Computed values

Crystal, Space group, System, Method, Remark, Result, expt.
CaSnZr2Se6, "P4/mmm, #123", -, SevenNet-l3i5 (machine-learned potential), -, lowest Γ-point phonon frequency excluding acoustic modes (imaginary reported as negative) -111.5 1/cm, -
hcp aluminum, "P63/mmc, #194", -2.4% equibiaxial strain in (0001), SCAN, -, lowest Γ-point phonon frequency excluding acoustic modes (imaginary reported as negative) 135.6 1/cm, -
GaScO3, "R-3c, #167", -, MACE-MPA-0 (machine-learned potential), -, lowest Γ-point phonon frequency excluding acoustic modes (imaginary reported as negative) -74.59 1/cm, -
Li3LaPSb, "P3m1, #156", -, PBE, -, lowest Γ-point phonon frequency excluding acoustic modes (imaginary reported as negative) 89.61 1/cm, -
CsBrF, "I4/mmm, #139", -, PBEsol, -, lowest Γ-point phonon frequency excluding acoustic modes (imaginary reported as negative) 35.38 1/cm; ε∞ (isotropic average) 2.984; direction-averaged n(0) 1.727; optical birefringence (extraordinary minus ordinary) 0.437, -
LiAlTe2, R-3m, -, PET-OMat-S (machine-learned potential), -, lowest Γ-point phonon frequency excluding acoustic modes (imaginary reported as negative) 58.14 1/cm, -
ordered Sn0.5Ge0.5C3, "P-42m, #111", -, GFN1-xTB (tight binding), -, lowest Γ-point phonon frequency excluding acoustic modes (imaginary reported as negative) 213.5 1/cm, -
GaAlP2, R3m, -, PBEsol, -, lowest Γ-point phonon frequency excluding acoustic modes (imaginary reported as negative) 77.16 1/cm, -
rutile-type ZrO2, P42/mnm, -0.5% biaxial strain in the (001) plane, PBEsol, -, lowest Γ-point phonon frequency excluding acoustic modes (imaginary reported as negative) 104.8 1/cm; ε∞ (isotropic average) 5.159; direction-averaged n(0) 2.271; optical birefringence (extraordinary minus ordinary) 0.137, "unstrained ZrO2 (baddeleyite, P21/c): size of the birefringence 0.07 (greatest minus least index); unstrained ZrO2 (phase not stated): electronic permittivity 4.8 (from refractive index squared), refractive index 2.15"
cubic trivanadium silicide, -, external pressure of 12 GPa, r2SCAN, doubtful, lowest Γ-point phonon frequency excluding acoustic modes (imaginary reported as negative) 94.39 1/cm, -
B2 MgAg, Pm-3m, +3% uniaxial strain along [110], LDA, -, lowest Γ-point phonon frequency excluding acoustic modes (imaginary reported as negative) 200.7 1/cm, -
ordered Ta0.5Nb0.5W, "F-43m, #216", -, SevenNet-0 (machine-learned potential), -, lowest Γ-point phonon frequency excluding acoustic modes (imaginary reported as negative) 87.48 1/cm, -